r2SCAN+rVV10 predicts that monolayer SnGeSeTe adopting the SnS structure, with Ge and Te located above Sn and Se (whole-layer polarization reversal at constant lattice, s the path length counting all atoms) (remark: not checked against measurements) has an energy at s = 0.09 Å relative to the initial state of 8.5 meV per 4-atom cell, an energy at s = 0.18 Å relative to the initial state of 32.5 meV per 4-atom cell, an energy at s = 0.29 Å relative to the initial state of 61.4 meV per 4-atom cell, an energy at s = 0.36 Å relative to the initial state of 77.5 meV per 4-atom cell and an energy at s = 0.48 Å relative to the initial state of 85.5 meV per 4-atom cell.